Simulation summary

r2SCAN on HSE06 geometries run on monoclinic zirconium(IV) oxide, Cr_Zr, charge -1, spin 3/2, about C1 symmetry, nucleus: Zr with 7 O at 2.05 to 2.31 Å, 3.3 Å from the atom with the most spin (remark: hardly checked against measurements for such a metal; the isotropic part lacks core polarization; in a test radical the isotropic part was over 25% off the all-electron value) finished: axial ⁹¹Zr hyperfine coupling b (A∥ = a + 2b) = -0.32 MHz
PBEsol on HSE06 geometries run on hafnium zirconate [Pc, #7], V_O-Ga_Hf complex, polar orthorhombic phase, Hf and Zr in alternate (001) planes, charge -2, spin 1/2, on the O site with 2 Hf and 1 Zr at a mean 2.11 Å, about C1 symmetry, nucleus: Zr with 7 O at 2.04 to 2.25 Å, 3.52 Å from the atom with the most spin (remark: hardly checked against measurements for such a metal; the orbital term is left out, and may be large; the isotropic part lacks core polarization) finished: axial ⁹¹Zr hyperfine coupling b (A∥ = a + 2b) = -0.96 MHz